Relaxed structures from a DFT study of these cases:
- solid Os(C5Me5)(C10H11) (C10H11 has SMILES [CH2-]C(C)=Cc1ccccc1); molecular crystal, hypothetical packing copied from the Ru analogue
- gaseous Os(C5Me5)(C10H11) (C10H11 has SMILES [CH2-]C(C)=Cc1ccccc1); hypothetical packing copied from the Ru analogue

They can include metastable forms, forms that only their symmetry keeps from distorting, and reference structures, such as a clean host or a free molecule. Many lattices were held, and may come from another functional.

The crystal (OsC20H26), relaxed in rev-vdW-DF2 with the lattice free:
{"group": "P2_1/c", "cell": {"a": 13.315, "b": 7.102, "c": 17.783, "beta": 104.28}, "sites": [["C", "4e", 0.0338, 0.5373, 0.1897], ["C", "4e", 0.0578, 0.5773, 0.1211], ["C", "4e", 0.1086, 0.0901, 0.1564], ["C", "4e", 0.1134, 0.5323, 0.2605], ["C", "4e", 0.1382, 0.091, 0.9818], ["C", "4e", 0.1631, 0.616, 0.1176], ["C", "4e", 0.1872, 0.6259, 0.043], ["C", "4e", 0.2076, 0.1191, 0.1328], ["C", "4e", 0.2135, 0.5755, 0.26], ["C", "4e", 0.2207, 0.1228, 0.0546], ["C", "4e", 0.2441, 0.6209, 0.1898], ["C", "4e", 0.2881, 0.6197, 0.0282], ["C", "4e", 0.294, 0.5943, 0.9453], ["C", "4e", 0.3092, 0.1379, 0.1855], ["C", "4e", 0.3301, 0.13, 0.2719], ["C", "4e", 0.3306, 0.1426, 0.0591], ["C", "4e", 0.3794, 0.1305, 0.992], ["C", "4e", 0.3803, 0.6183, 0.0915], ["C", "4e", 0.385, 0.1516, 0.1406], ["C", "4e", 0.5, 0.1591, 0.1719], ["H", "4e", 0.0026, 0.081, 0.4332], ["H", "4e", 0.0416, 0.1421, 0.1118], ["H", "4e", 0.0464, 0.0067, 0.3091], ["H", "4e", 0.061, 0.1265, 0.9895], ["H", "4e", 0.093, 0.0014, 0.8148], ["H", "4e", 0.0955, 0.5607, 0.6662], ["H", "4e", 0.109, 0.1669, 0.2102], ["H", "4e", 0.1213, 0.6089, 0.9924], ["H", "4e", 0.1364, 0.5584, 0.464], ["H", "4e", 0.1512, 0.1766, 0.9334], ["H", "4e", 0.2267, 0.5171, 0.9101], ["H", "4e", 0.271, 0.2085, 0.2929], ["H", "4e", 0.2731, 0.5811, 0.3148], ["H", "4e", 0.2962, 0.7332, 0.9177], ["H", "4e", 0.3076, 0.7214, 0.1968], ["H", "4e", 0.3256, 0.1771, 0.9377], ["H", "4e", 0.3282, 0.5174, 0.7914], ["H", "4e", 0.3651, 0.5186, 0.9425], ["H", "4e", 0.3941, 0.7309, 0.1349], ["H", "4e", 0.402, 0.5161, 0.4835], ["H", "4e", 0.4067, 0.1884, 0.3002], ["H", "4e", 0.4498, 0.2176, 0.0009], ["H", "4e", 0.4513, 0.5791, 0.0742], ["H", "4e", 0.4626, 0.734, 0.3681], ["H", "4e", 0.4664, 0.5158, 0.3192], ["H", "4e", 0.4789, 0.7321, 0.2718], ["Os", "4e", 0.2773, 0.1075, 0.6091]]}

A free molecule (20 C, 26 H and 1 Os atoms), relaxed in rev-vdW-DF2:
47
pbc="F F F"
H 2.322 -2.549 3.299
H 3.228 -0.217 3.48
H 1.598 -3.424 1.11
H 3.233 1.277 1.516
H 1.115 2.747 -2.358
H 0.158 1.719 -3.468
H 1.9 1.919 -3.729
H -1.94 3.374 0.739
H -0.85 3.286 -0.664
H -0.19 3.154 0.979
H 0.203 1.703 2.702
H 0.087 0.007 3.196
H -1.304 1.095 3.431
H -3.47 1.377 -1.959
H -1.916 2.159 -2.324
H -2.243 0.513 -2.912
H -2.326 -2.094 2.446
H -0.545 -2.072 2.504
H -1.379 -2.976 1.222
H -2.168 -2.836 -0.875
H -2.444 -1.723 -2.227
H -3.67 -1.881 -0.946
H 0.091 -0.651 -3.243
H 1.458 -1.578 -2.495
H 2.058 -2.109 -0.908
H 2.436 1.815 -0.652
C 2.323 -1.902 2.42
C 2.837 -0.57 2.523
C 1.902 -2.378 1.208
C 2.845 0.258 1.437
C 1.123 1.819 -2.951
C -1.039 2.875 0.338
C -0.475 0.838 2.746
C -2.384 1.199 -2.063
C -1.412 -2.059 1.827
C -2.583 -1.854 -1.144
C 0.83 -0.686 -2.432
C 1.892 -1.565 0.02
C 2.146 0.786 -0.895
C 2.339 -0.182 0.157
C 1.403 0.602 -2.104
C -1.223 1.39 0.295
C -0.992 0.478 1.391
C -1.814 0.634 -0.8
C -1.417 -0.836 0.969
C -1.925 -0.754 -0.373
Os 0.181 -0.125 -0.435

A free molecule (20 C, 26 H and 1 Os atoms), relaxed in rev-vdW-DF2:
47
pbc="F F F"
H 3.317 -0.537 3.39
H 2.836 1.924 3.29
H 3.178 -1.903 1.341
H 2.046 2.96 1.194
H -0.516 2.632 -2.677
H -0.777 1.135 -3.621
H 0.591 2.195 -4.005
H -3.456 1.88 0.489
H -2.486 2.211 -0.964
H -1.864 2.662 0.637
H -0.79 1.872 2.488
H 0.062 0.468 3.15
H -1.699 0.625 3.376
H -3.653 -0.939 -1.884
H -2.758 0.498 -2.425
H -2.148 -1.127 -2.81
H -0.858 -2.686 2.795
H 0.633 -1.711 2.744
H 0.425 -3.071 1.62
H -0.295 -3.632 -0.435
H -1.128 -3.02 -1.875
H -2.075 -3.65 -0.506
H 0.432 -0.866 -3.165
H 2.081 -0.836 -2.411
H 2.869 -0.782 -0.818
H 1.094 2.743 -0.968
C 2.974 -0.092 2.453
C 2.696 1.311 2.396
C 2.876 -0.852 1.319
C 2.264 1.888 1.237
C -0.013 1.788 -3.175
C -2.427 1.894 0.087
C -0.871 0.789 2.663
C -2.641 -0.522 -2.033
C -0.1 -2.246 2.122
C -1.174 -3.069 -0.778
C 1.073 -0.412 -2.398
C 2.436 -0.308 0.06
C 1.398 1.697 -1.092
C 2.075 1.106 0.036
C 0.87 1.011 -2.231
C -1.782 0.549 0.217
C -1.105 0.045 1.388
C -1.866 -0.534 -0.753
C -0.754 -1.332 1.138
C -1.216 -1.701 -0.173
Os 0.221 -0.059 -0.431
